First-principles data

* unsaturated bond on a Si atom bonded to three O atoms, close to the interface of SiO2 on Si0.75Ge0.25(110) strained to match Si, 4.3 Å into the amorphous SiO2 from interface 2, total charge 0, reaction: Si• + H2O → Si-OH + H: HISS (remark: one path at one site in one model; an end point may not be fully relaxed; r2SCAN's zero-point terms may not suit the hybrids; not checked against measurements) transition-state energy relative to the isolated neutral dangling bond and gas-phase H2O 0.36 eV
* Ga DB (Sb_2O back-bonded) near Al2O3/GaSb(001) with Ga termination, 0.2 Å into the GaSb from interface 1, the upper cation-terminated (001) face of GaSb against Al2O3, total charge 0, reaction: Ga• + H2O → Ga-OH + H: HSE06 hybrid DFT (remark: one path at one site in one model; the released atom ends up bonded, not free; more than one step, with one saddle converged; not checked against measurements) transition-state energy relative to the isolated neutral dangling bond and gas-phase H2O 0.81 eV